Simulation summary

Calculations on the reaction [C4H9O3P]H* + HfCl4 → [C4H9O3P]HfCl3* + HCl at a full inhibitor layer of butylphosphonic acid (bound by BuPO3H2 + OH* → PC4H10O3* + H2O; 5.4 per nm²), less one molecule per cell, on amorphous Al2O3 surface with an OH density of 7.2 nm⁻² (1.11 nm² surface unit cell) with optB88-vdW//r2SCAN+rVV10 (remark: not checked against measurements; one patch of a glass that a learned potential made; the reference layer relaxed to a lower form; the slab has a lower form) yield a transition-state energy (relative to the separated reactants) of -0.29 eV and an activation barrier (from the adsorbed state) of 0.63 eV.
Calculations on the reaction N-H* + Mo(MeCp)(CO)2(NO) → N-Mo(CO)2(NO)* + MeCpH (Mo(MeCp)(CO)2(NO) = dicarbonyl(methylcyclopentadienyl)(nitrosyl)molybdenum) at a full inhibitor layer of acetic acid (bound by AcOH + NH2* → C2H3O2* + NH3; 4.3 per nm²), less one molecule per cell, on amorphous Si3N4, surface groups: 4.3 NH2/nm² + 4.3 NH/nm² (1.16 nm² surface unit cell) with r2SCAN+rVV10 (remark: not checked against measurements; its edge-sharing tetrahedra may be unusually reactive; one patch of a glass that a learned potential made; the slab has a lower form) yield a transition-state energy (relative to the separated reactants) of 1.44 eV, an activation barrier (from the adsorbed state) of 2.31 eV, a shift of the transition-state energy by the inhibitor (inhibited less uninhibited surface, each at its best site) of 0.82 eV, a reaction energy (from the separated reactants to the adsorbed products) of 1.03 eV and a reaction energy (from the separated reactants to the separated products) of 1.00 eV.
Calculations on the reaction [C4H9S]* + MoCp2H2 → H* + [C4H9S]MoH(C5H5)2 (MoCp2H2 = bis(cyclopentadienyl)dihydridomolybdenum) at a full inhibitor layer of butanethiol (bound by BuSH → C4H9S* + ½ H2; 5.6 per nm²) on clean TiN(100) (1.78 nm² surface unit cell) with rev-vdW-DF2//r2SCAN+rVV10 (remark: not checked against measurements; from a constrained structure, not a true saddle; the reference layer relaxed to a lower form) yield a transition-state energy (relative to the separated reactants) of 4.36 eV and an activation barrier (from the adsorbed state) of 4.71 eV.
Calculations on the reaction Ru(tmm)(CO)3 → Ru(tmm)(CO)2* + CO (Ru(tmm)(CO)3 = tricarbonyl(trimethylenemethane)ruthenium) at a full inhibitor layer of (dimethylamino)trimethylsilane (bound by SiMe3(NMe2) + H* → SiC3H9* + C2H7N; 2.8 per nm²) on amorphous SiO2 surface with an OH density of 4.1 nm⁻² (1.45 nm² surface unit cell) with r2SCAN+rVV10 (remark: not checked against measurements; from a constrained structure, not a true saddle; one patch of a glass that a learned potential made; the slab has a lower form) yield a transition-state energy (relative to the separated reactants) of 2.83 eV, an activation barrier (from the adsorbed state) of 3.35 eV and a shift of the transition-state energy by the inhibitor (inhibited less uninhibited surface, each at its best site) of 1.79 eV.
Calculations on the reaction Ru(EtCp)2 → C14H17Ru* + H* (by C-H scission; Ru(EtCp)2 = bis(ethylcyclopentadienyl)ruthenium) at a full inhibitor layer of (dimethylamino)trimethylsilane (bound by SiMe3(NMe2) → SiC5H14N* + ½ H2; 2.0 per nm²), less one molecule per cell, on bare tungsten(110) (1.48 nm² surface unit cell) with rev-vdW-DF2//r2SCAN+rVV10 (remark: not checked against measurements; other bonds change too) yield a transition-state energy (relative to the separated reactants) of -2.94 eV, a shift of the transition-state energy by the inhibitor (inhibited less uninhibited surface, each at its best site) of 0.52 eV and a reaction energy (from the separated reactants to the adsorbed products) of -3.90 eV.
With rev-vdW-DF2 on r2SCAN+rVV10 geometries, we obtain for the reaction Si-CH3 + CH3OH → Si-OCH3 + CH4 of one molecule with one Si-CH3 bond in low-k organosilicate glass (SiCOH) with a 2:3 CH3:Si ratio (Si27C18O45H54 supercell) (at a typical Si–C linkage of 1.85 Å, target Si bonded to 3 O and 1 C, leaving C to 3 H and 1 Si, with Si–C–X angles of 111°, 111° and 111°) (remark: barely checked against measurements; the glass is a bond-switching model; probably about 0.2 eV too low, to judge by coupled cluster on molecules) a transition-state energy (relative to the free gas and the empty glass) of 1.78 eV and an activation barrier (from the molecule's lowest state beside the bond) of 2.12 eV.
Calculations on the reaction MoCl5 → MoCl4* + Cl* at a full inhibitor layer of butanethiol (bound by BuSH + OH* → C4H9S* + H2O; 3.3 per nm²) on amorphous HfO2 surface with an OH density of 6.7 nm⁻² (1.19 nm² surface unit cell) with r2SCAN+rVV10 (remark: not checked against measurements; from a constrained structure, not a true saddle; one patch of a glass that a learned potential made) yield a transition-state energy (relative to the separated reactants) of -0.32 eV, an activation barrier (from the adsorbed state) of 1.31 eV and a shift of the transition-state energy by the inhibitor (inhibited less uninhibited surface, each at its best site) of 2.26 eV.
With rev-vdW-DF2//r2SCAN+rVV10, we obtain for the reaction Ru(EtCp)2 → Ru(EtCp)* + EtCp* (Ru(EtCp)2 = bis(ethylcyclopentadienyl)ruthenium) on Ru(0001)-(2×2)-O (0.25 ML, hcp sites) (1.01 nm² surface unit cell) (remark: r2SCAN+rVV10 missed its lab check on barriers; a structure isn't fully relaxed; the saddle may be that of another motion) a transition-state energy (relative to the separated reactants) of 0.56 eV.
With rev-vdW-DF2//r2SCAN+rVV10, we obtain for the reaction Ru(EtCp)2 → Ru(EtCp)* + EtCp* (Ru(EtCp)2 = bis(ethylcyclopentadienyl)ruthenium) at a full inhibitor layer of acetic acid (bound by AcOH → C2H3O2* + ½ H2; 6.7 per nm²), less one molecule per cell, on bare copper(111) (1.48 nm² surface unit cell) (remark: not checked against measurements; an unconfirmed saddle; the inhibitors move aside, over an unknown barrier) a transition-state energy (relative to the separated reactants) of 3.17 eV, an activation barrier (from the adsorbed state) of 3.76 eV and a shift of the transition-state energy by the inhibitor (inhibited less uninhibited surface, each at its best site) of 3.07 eV.
Calculations on the reaction MoO2Cl2 → MoOCl* + O* + Cl* (in which further bonds part too) on bare molybdenum(110) (1.12 nm² surface unit cell) with rev-vdW-DF2//r2SCAN+rVV10 (remark: r2SCAN+rVV10 missed its lab check on barriers; a higher saddle may lie on the way; a lower path may exist; a structure isn't fully relaxed; other bonds change too) yield a transition-state energy (relative to the separated reactants) of -4.64 eV and a largest barrier from a minimum on the path itself of 0.09 eV.
Calculations on the reaction Mg-O + H2O → Mg-OH + H-O of one molecule with one Mg-O bond in MgAl2O4 in non-crystalline form (3 typical bonds, averaged) with r2SCAN on r2SCAN+rVV10 geometries (remark: barely checked against measurements; a learned potential made the glass; probably about 0.2 eV too low, to judge by coupled cluster on molecules; the search is unsure in glasses with a metal; at some sites the attacked bond doesn't fully break) yield a transition-state energy (relative to the free gas and the empty glass) of 1.26 eV.